| Crystal | Space group | Case | Method | Remark | Energy of formation [eV per atom] |
|---|---|---|---|---|---|
| PtTa2S4Se2 | C2/m, monoclinic | free-standing 2D crystal, number of layers: 1 | r²SCAN+SOC | doubtful: it includes the strain energy of another functional's geometry | -0.92 |
| La2OSe2 | Cmc2_1, orthorhombic | - | r²SCAN+rVV10 | - | -2.85 |
| MgZrO3 | R3c | - | r²SCAN | - | -3.45 |
| LaAuSi | P6_3/mmc, hexagonal | - | r²SCAN+SOC | - | -0.97 |
| LiCdI3 | C2/m, monoclinic | - | PET-MAD-S 1.6+D3(BJ) (machine-learned potential) | - | -1.17 |
| BaScAuSe3 | P2_1/m, monoclinic | - | LDA | doubtful: it includes the strain energy of another functional's geometry | -1.43 |
| Zr4PtCu | P4/mmm, tetragonal | - | HSE06 | doubtful: it includes the strain energy of another functional's geometry | -0.46 |
| Cu2ZnCl4 | I-42m | - | GGA-PBEsol | - | -0.75 |
| NaCu3ZrTeSeS2 | Cm, monoclinic | - | GGA-PBEsol | - | -0.68 |
| Ga2AlSb3 | P6_3mc, hexagonal | - | HSE06 | - | -0.25 |
| Nb4Ir4Ga2BiSb | I-4 | - | r²SCAN+rVV10 | - | -0.56 |
| Hf5TiCo4Li6 | Amm2, orthorhombic | - | GGA-PBEsol | - | -0.04 |
| TiMoCo6Al4 | I4/mmm, tetragonal | - | PET-OMat-S (machine-learned potential) | - | -0.45 |
| VIr3In2 | P4/mmm | - | GGA-PBEsol | - | -0.21 |
| IrIn2 | Fm-3m | - | r²SCAN | - | -0.28 |
| Ba2ZnAsSb | P21/m | - | GGA-PBEsol | - | -0.88 |